* NiP4O11 (space group P2_1/c), (010) facet, top layer O, then O and O, from the bulk band edges: r2SCAN+U conduction band minimum below the vacuum level 3.9 eV
* SeO2 (space group P42/mbc), (110) surface, ending in half a plane of O over Se, from the bulk band edges: DFT-HSE06 conduction band minimum below the vacuum level 3.3 eV
* ordered CaTe0.2Se0.8 (space group I4/m), (310) facet, top layer Ca, then Ca3TeSe4, from the bulk band edges: DFT-HSE06 conduction band minimum below the vacuum level 2.4 eV
* ZrNb3(PO4)6 (space group R3), (10-14) facet, top layer Nb2O4, then O, from the bulk band edges: DFT-HSE06 conduction band minimum below the vacuum level 5.0 eV
* Sc2O2S (space group P63/mmc), (10-12) surface, ending in Sc over O, from the bulk band edges: DFT-HSE06 conduction band minimum below the vacuum level 1.4 eV
* Ba2YInSe5 (space group Cmc2_1), (100) facet, top layer Ba2YInSe5, then Ba2YInSe5, from the bulk band edges: r2SCAN+rVV10 conduction band minimum below the vacuum level 3.5 eV
* CdZnTeSe (space group R3m), (01-18) surface, ending in ZnTe over CdSe, from the bulk band edges: DFT-HSE06 conduction band minimum below the vacuum level 4.1 eV
* SnS (space group Cmc21), (130) surface, ending in S over Sn, from the bulk band edges: DFT-HSE06 conduction band minimum below the vacuum level 4.1 eV; vs measured: SnS (Pnma): electron affinity = 3.65 eV (single crystal, 300 K, XPS and IPES)
* MgVF6 (space group P-1), (011) surface, ending in F over 2 F, from the bulk band edges: r2SCAN+U conduction band minimum below the vacuum level 6.8 eV
* orthorhombic PbZrO3, (001) facet, top layer Pb2O2, then 2 O, from the bulk band edges: DFT-r2SCAN conduction band minimum below the vacuum level 1.6 eV
* GeAs4Se7 (space group P-3m1), (0001) surface, ending in Se over As, Se and Ge, from the bulk band edges: r2SCAN+rVV10 conduction band minimum below the vacuum level 4.7 eV
* chalcopyrite-type BeSiP2, (110) facet, top layer BeSiP2, then BeSiP2, from the bulk band edges: DFT-HSE06 conduction band minimum below the vacuum level 4.2 eV